First-principles data

- a Ge dangling bond (backed by two Ge and one O) with added OH near the interface of Al2O3 on Ge(001), 0.2 Å into the Ge from interface 2, the lower (001) face of Ge against Al2O3: HISS (remark: one site in one model; the site was built around H, so may be tight; a lower structure may be missing; the passivant also bonds to other atoms; not checked against measurements) E_bind (>0 = bound) relative to free OH•, charge 0 before and after 3.50 eV, binding energy (positive if bound) relative to a free OH radical, Fermi level at the VBM of Ge 3.00 eV, binding energy of OH relative to the free radical (positive = bound), Fermi energy at the Ge gap centre 3.47 eV, Eb relative to an isolated OH radical (positive if bound), EF at the conduction-band minimum of Ge 3.01 eV